First-principles data

compound & space group & case & functional & remark & result \\
\hline
trigonal TiSiC₂ & P3m1 & biaxially strained by -1.5% in the (0001) plane & DFT-PBEsol & - & electron effective mass m* 0.91 m_0 \\
orthorhombic Si₂CO₆ & C222 & - & HSE06@PBE & - & computed E_gap 7.72 eV \\
trigonal LiCaGaAs₂ & P3m1 & - & DFT-PBEsol & doubtful & isotropic shear modulus μ (Hill approximation) 31.77 GPa; aggregate Young's modulus Y (VRH) 78.99 GPa; elastic tensor component C11 93.50 GPa; elastic tensor component C12 36.08 GPa; elastic tensor component C13 26.94 GPa; elastic tensor component C33 95.04 GPa \\
rhombohedral Cd₄MnSe₅ & R3m & at 2 GPa & DFT-PBEsol & doubtful: the average over energy may be far from the value at the Fermi level itself, and can even change the other way & mean density of states in a window of roughly ±0.2 eV centred on E_F 0.011 states/eV per atom \\
trigonal VTa₂NbN₄ & P3m1 & - & r²SCAN+rVV10 & - & mean density of states in a window of roughly ±0.2 eV centred on E_F 0.311 states/eV per atom \\
monoclinic SbGaSe₂Te & Cm & - & PBE+D3(BJ) & - & mean density of states in a window of roughly ±0.2 eV centred on E_F 0.180 states/eV per atom \\
orthorhombic BeZnO₂ & Pmn2₁ & (001) biaxial strain, ε_∥ = -3%, ε_⊥ = 0 & HSE06@PBE & - & computed E_g^dir 4.271 eV \\
tetragonal Pb₂SnGeF₈ & P4mm & - & mBJ & - & harmonic mean of the directional hole effective masses 2.748 m_0 \\